Simulation summary

compound  symmetry  system  method  remark  result
an extra Cu atom in amorphous Si2N2O  -  Fermi level at mid-gap  HSE06 on r²SCAN geometries  not checked against measurements; a learned potential made the glass; the guest binds to a flaw of the glass in some cells  lowest-energy charge state 1 e
interstitial K in amorphous MgAl₂O₄  -  Fermi level in the centre of the gap  r²SCAN  not checked against measurements; a learned potential made the glass  lowest-energy charge state 1 e
atomic Zn incorporated interstitially in silicon-rich a-SiN:H ([H] = 13 at.%)  -  Fermi level in the centre of the gap  r²SCAN  not checked against measurements; the glass is a bond-switching model; no lower charge was tried  lowest-energy charge state 0.00 e
interstitial Ru in organosilicate glass (SiCOH) with CH₂ making up a quarter of the inter-silicon bridges  -  Fermi level in the centre of the gap  DD-PBE0 on r²SCAN geometries  not checked against measurements; the glass is a bond-switching model  lowest-energy charge state 1 e
single Cu impurity atom in glassy SiOₓ with x = 1.5  -  Fermi level in the centre of the gap  r²SCAN  not checked against measurements; the glass is a bond-switching model  lowest-energy charge state 0.00 e
interstitial Mg in amorphous Al₃O₃N  -  Fermi level in the centre of the gap  r²SCAN  not checked against measurements; a learned potential made the glass  lowest-energy charge state 2 e
an extra Na atom in amorphous Nb2O5  -  Fermi level at mid-gap  HSE06 on r²SCAN geometries  not checked against measurements; a learned potential made the glass  lowest-energy charge state 1 e
an extra Ga atom in amorphous SiBCN with 8% H  -  Fermi level at mid-gap  HSE06 on r²SCAN geometries  not checked against measurements; the glass is a bond-switching model; the guest binds to a flaw of the glass in some cells  lowest-energy charge state 1 e
an extra Cu atom in amorphous Ge2As3Se5  -  Fermi level at mid-gap  r²SCAN+rVV10 on r²SCAN geometries  not checked against measurements; a learned potential made the glass; the guest binds to a flaw of the glass in some cells  lowest-energy charge state 1 e
interstitial Cs in amorphous InGaZnO₄  -  Fermi level in the centre of the gap  r²SCAN  not checked against measurements; a learned potential made the glass  lowest-energy charge state 1 e
an extra Mo atom in amorphous SiBCN with 8% H  -  Fermi level at mid-gap  DD-PBE0 on r²SCAN geometries  not checked against measurements; the glass is a bond-switching model; no lower charge was tried; the guest binds to a flaw of the glass in some cells  lowest-energy charge state 0.00 e
one extra Na atom in carbon-doped silicon oxide (SiCOH) with a 1:3 methyl-to-Si ratio  -  Fermi level in the centre of the gap  DD-PBE0 on r²SCAN geometries  not checked against measurements; the glass is a bond-switching model  lowest-energy charge state 1 e
interstitial In in amorphous Si₃N₄  -  Fermi level in the centre of the gap  r²SCAN  not checked against measurements; a learned potential made the glass; the guest binds to a flaw of the glass in some cells  lowest-energy charge state 1 e
an extra Li atom in hydrogenated amorphous silicon nitride (SiN:H) with 20% H  -  Fermi level at mid-gap  r²SCAN+rVV10 on r²SCAN geometries  not checked against measurements; the glass is a bond-switching model  lowest-energy charge state 1 e
interstitial Mo in organosilicate glass (SiCOH) with CH₂ making up a quarter of the inter-silicon bridges  -  Fermi level in the centre of the gap  PBEsol on r²SCAN geometries  not checked against measurements; the glass is a bond-switching model; no lower charge was tried; this method may prefer other sites  lowest-energy charge state 0.00 e
GaAs (gallium(III) arsenide)  F4̄3m, no. 216  Be_Ga at the As core of the 90° Shockley partial dislocation, Burgers vector 1/6⟨112⟩, line along ⟨110⟩, glide plane (111), core structure: glide set, with the double-period reconstruction, one defect per 16.0 Å of line  HSE06 on r²SCAN geometries  not checked against measurements  equilibrium charge state q at the dislocation core for E_F = E_VBM + E_g/2 -1 e; most stable charge state in the bulk with the Fermi level at mid-gap -1 e